Computed values

At the TPSSh level, BaSr3SeTe3 [Amm2, orthorhombic] ((010) plane strained biaxially by +2%, remaining dimensions unchanged) shows a calculated bandgap energy of 2.42 eV. According to HSE06, Al4CO4 [Cmc21] (+4.5% shear strain between [010] and [100]) (remark: doubtful) has a harmonic average of the effective mass of holes over crystal directions of 5.062 mₑ. At the SevenNet-0 (machine-learned potential) level, Pd$_{12}$Ti$_2$V [I4/m, tetragonal] shows an elastic modulus C$_{44}$ of 68.66 GPa, a Poisson's ratio from the Hill-averaged bulk and shear moduli of 0.417, a longitudinal wave velocity of the polycrystalline aggregate of 4.552 km/s, a v$_t$ (polycrystal) of 1.715 km/s and a Debye temperature Θ$_D$ from the average sound velocity of 234.1 K. At the PET-MAD-S 1.6 (machine-learned potential) level, SrNbF6 [Fm-3m] shows a bulk modulus B of 49 GPa. According to SevenNet-l3i5 (machine-learned potential), Cu$_6$GePt [P-6m2, hexagonal] has a cell volume per atom of 12.9 A^3/atom. According to r2SCAN, AsCeORu [P4/nmm, tetragonal] has a ΔE$_f$ of -2.05 eV per atom. According to r2SCAN, CaCdMo$_2$O$_8$ [I-4, tetragonal] (constrained to the SrCaMo$_2$O$_8$ lattice) (remark: doubtful) has a harmonic average of the effective mass of holes over crystal directions of 2.479 mₑ. At the PBE0 level, RbK2Cu3P2 [R-3m] shows a calculated lowest direct band-gap energy E$_{dir}$ of 2.842 eV. According to r²SCAN+rVV10, SSe$_3$V$_2$ [Pmn2$_1$, orthorhombic] has a N(E) within ~0.4 eV of E$_F$ of 0.495 states/eV per atom, a spin polarization P close to the Fermi level of 74.12 % and a maximum local spin moment of 1.311 μB. At the rev-vdW-DF2 level, PtSSe [R3m, rhombohedral] (ordered, space group R3m, 12% unlike pairs) shows a ΔE$_f$ of -0.40 eV per atom. According to LDA, CoCuLaP$_2$ [I-4m2, tetragonal] has a ΔE$_f$ of -0.90 eV per atom. According to mBEEF, Hf4ZnGaN2 [P-6m2] has a cell volume per atom of 15.1 A^3/atom. At the HSE06 level, AlH$_6$K$_2$Li [Fm-3m, cubic] shows a ρ$_{calc}$ of 1.663 g/cm3, a mean nearest-neighbour (NN) spacing of 2.008 Å, an a of 7.786 Å and a mean bond length between the K site and its 12 nearest neighbours of 2.758 Å. Experimentally, AlH6K2Li (R-3m) has a density of 1.571 g/cm³. According to optB88-vdW, tetragonal CuO$_2$Sr (pressure: 2 GPa) has a cell volume per atom of 13.2 A^3/atom. According to PBEsol, AlB4N5 [Imm2] (remark: without LO-TO splitting) has a highest optical phonon frequency at Γ of 1141 1/cm. According to PET-OMat-S (machine-learned potential), Ni6Cu2Sn4BiSb [P1] has a G$_H$ of 34.95 GPa, a VRH Young's modulus of 93.82 GPa, a Poisson's ratio from the Hill-averaged bulk and shear moduli of 0.342, a longitudinal wave velocity of the polycrystalline aggregate of 4.073 km/s, a v$_t$ (polycrystal) of 1.996 km/s and a Debye temperature Θ$_D$ from the average sound velocity of 257.7 K. According to PBEsol, O$_{10}$Ru$_9$ [P-1, triclinic] has a N(E) within ~0.4 eV of E$_F$ of 0.755 states/eV per atom, a G$_H$ of 57.47 GPa, a VRH Young's modulus of 157.6 GPa, a Poisson's ratio from the Hill-averaged bulk and shear moduli of 0.371, a longitudinal wave velocity of the polycrystalline aggregate of 5.684 km/s and a v$_t$ (polycrystal) of 2.577 km/s. According to r2SCAN, I$_5$In$_4$Tl [R-3m, rhombohedral] has a calculated bandgap energy of 1.60 eV. At the r²SCAN+rVV10 level, CeNiSi [P6$_3$/mmc, hexagonal] shows a cell volume per atom of 18.4 A^3/atom. At the HSE06 level, CaSn$_2$Te$_3$ [P-3m1, trigonal] (ε$_{biax}$ = -2% in the (0001) plane) shows a cell volume per atom of 31.9 A^3/atom. According to PBEsol, MnNiSn [Cmcm, orthorhombic] has a Poisson's ratio from the Hill-averaged bulk and shear moduli of 0.332, a longitudinal wave velocity of the polycrystalline aggregate of 4.716 km/s, a v$_t$ (polycrystal) of 2.366 km/s and a Debye temperature Θ$_D$ from the average sound velocity of 325.1 K. According to HISS+SOC, Cd$_2$MgTe$_3$ [C2, monoclinic] has an electron effective mass of 0.12 mₑ. At the optPBE-vdW level, AsS$_2$ [C2/m, monoclinic] ([010] axis strained uniaxially by +1%) shows an electron effective mass of 0.58 mₑ. At the r2SCAN level, Fe$_2$Ge$_2$Mg$_2$N [C2/m, monoclinic] shows a N(E) within ~0.2 eV of E$_F$ of 0.478 states/eV per atom.